{"formula": "Rh4SnSb", "sg": "No. 63", "xc": "r²SCAN", "density [g/cm³]": 11.33, "energy above competing phases [meV/atom]": 36, "cohesive energy [eV/atom]": 4.94, "states at Fermi level [per eV per atom]": 0.70}
{"formula": "Cd2ZnSe2S", "sg": "No. 44", "xc": "r2SCAN+rVV10", "density [g/cm³]": 5.30, "energy above competing phases [meV/atom]": 36, "cohesive energy [eV/atom]": 2.91}